Computed values

## CsAuTe (Pmma)
r²SCAN + spin-orbit coupling results
conductivity-to-relaxation-time ratio (undoped, a direction, 900 K): 0.0032 ×10¹⁸ per Ω m s
σb/τ (undoped, 900 K): 0.0011 ×10¹⁸ per Ω m s
undoped conductivity σ along lattice vector c divided by scattering time τ at 900 K: 0.00077 ×10¹⁸ per Ω m s

## Hg2Cd2ZnSe5 (I-4m2)
HSE06 + spin-orbit coupling results
undoped electrical conductivity over relaxation time at 600 K: 0.0044 ×10¹⁸ per Ω m s
undoped electrical conductivity over relaxation time at 900 K: 0.074 ×10¹⁸ per Ω m s

## WY3B7 (Cmcm, #63)
r²SCAN + spin-orbit coupling results
remark: The undoped crystal's own electrons and holes change the coefficient by 10 μV/K or more up to 10²¹ per cm³ at 300 K, up to 10²¹ at 600 K and up to 10²¹ at 900 K, and the second set's often at heavier doping and lower temperature too. Those values, of which some even have their sign reversed, hang on the overlap, and on giving electrons and holes the same relaxation time. r2SCAN can close a real gap. HSE06 gives these bands no gap
undoped electrical conductivity over relaxation time at 300 K: 43 ×10¹⁸ per Ω m s
undoped electrical conductivity over relaxation time at 600 K: 52 ×10¹⁸ per Ω m s
undoped electrical conductivity over relaxation time at 900 K: 61 ×10¹⁸ per Ω m s

## TiGeTe6 (C2/m, #12)
r²SCAN + spin-orbit coupling results
remark: The undoped crystal's own electrons and holes change the coefficient by 10 μV/K or more up to 10¹⁹ per cm³ at 600 K and up to 10²⁰ at 900 K, and the second set's often at heavier doping and lower temperature too. Those values, of which some even have their sign reversed, hang on the gap, and on giving electrons and holes the same relaxation time. r2SCAN usually makes a gap too narrow. HSE06 gives these bands a gap of 0.48 eV
undoped electrical conductivity over relaxation time at 300 K: 0.0065 ×10¹⁸ per Ω m s
undoped electrical conductivity over relaxation time at 600 K: 0.45 ×10¹⁸ per Ω m s
undoped electrical conductivity over relaxation time at 900 K: 2.1 ×10¹⁸ per Ω m s